Calculated properties

We ran r²SCAN+rVV10 on a surface Cu atom (bonded to 9 Cu, and to N and Co of the adsorbate; 0.1 Å below the adsorbate-free surface's top heavy atom) beside intact adsorbed Co(CO)3(NO) on pristine Cu(111) (adsorbed at a surface density of 1.14 × 10¹⁴ per cm²) and found that its shortest bond length Cu-Cu is 2.44 Å, its longest bond length Cu-Cu is 2.65 Å, its bond length Cu-N (to the adsorbate) is 1.99 Å and its bond length Cu-Co (to the adsorbate) is 2.48 Å.